Calculated properties

| Compound | Symmetry | Theory | Remark | Compression modulus [GPa] |
|---|---|---|---|---|
| orthorhombic Ca₂PdO₄ | Cmmm | PBEsol | - | 104 |
| cubic Sr₄Cd | Pm-3m | PET-OMat-S (machine-learned potential) | - | 13 |
| TiCuZnCd | Pmmm | PBEsol | - | 115 |
| tetragonal ordered Cs₂Te₀.₅Se₀.₅ | P4/mmm | PBEsol | - | 12 |
| rhombohedral In₃GaAlN₅ | R3m | PET-OMAD-S (machine-learned potential) | - | 149 |
| Ca2MgNSb | P4/mmm | SevenNet-0 (machine-learned potential) | - | 69 |
| trigonal Cd₂ZnSe₂Te | P3m1 | Stillinger-Weber (force field) | - | 54 |
| cubic CrAg₃Se₄ | P-43m | HSE06 | doubtful: the cell isn't fully relaxed | 18 |